The (110) facet of Au$_{4}$Ag$_{3}$Al (P4/mmm) (10.5 Å film) was studied in optB88-vdW (remark: doubtful: it includes the strain energy of another functional's geometry), where its surface energy σ equals 1.02 J m-2. A Ti-for-Nb substitution in ordered Ta$_{0.5}$Nb$_{0.5}$W (F$\bar{4}$3m) (1 in 8) was studied in MACE-MPA-0 (machine-learned potential), where its ΔE$_{sub}$ equals 0.09 eV. F substituting for O (site 4 of 8) in HfTiGe2O8 (Cm) (1 in 24) was studied in TASK, where its total spin magnetic moment of the cell equals 1 μB and its maximum local spin moment equals 0.829 μB. Zr substituting for Hf (site 4 of 4) in Hf7C3 (R-3m) (1 in 28) was studied in r2SCAN+SOC (remark: doubtful: it includes the strain energy of another functional's geometry), where its ΔE$_{sub}$ equals 0.06 eV. A Ta-for-Nb substitution in Y$_{2}$NbIr$_{3}$ (P6$_{3}$/mmc) (1 in 6) was studied in r²SCAN, where its electronic DOS in a window of about ±0.4 eV centered on the Fermi energy equals 0.633 states/eV per atom. Within HSE06, a neutral In vacancy (site 2 of 2) in MnIn2HfO6 (R3) (40-atom cell) (remark: doubtful) is found to have a calculated maximum bandgap in the neighbourhood of the Fermi energy of 1.947 eV. A (100) slab of praseodymium cobalt silicide (PrCo2Si2) (I4/mmm) (film thickness 3.9 Å) was studied in PBEsol, where its surface energy σ equals 2.01 J m-2. Sn substituting for Sb in HfNb2Sb (Cmcm) (25% Sn) was studied in HSE06, where its electronic DOS in a window of about ±0.4 eV centered on the Fermi energy equals 0.518 states/eV per atom.